Calculated properties

At the rev-vdW-DF2 level, the reaction Ir(EtCp)(cod)* + O* → Ir(cyclo[CCH2CH2CHCHCH2CH2CH])(EtCp)* + OH* on Ir(211) precovered with 7.7 O per nm² (1.82 nm² cell, cod: 1,5-cyclooctadiene) (remark: this method missed its lab check on clean surfaces' barriers; the clean surface was searched harder than the layer; it binds differently on the clean surface; the clean surface's cell may differ in width) shows an energy of the transition state less that on the clean surface, both relative to the gas of 3.76 eV.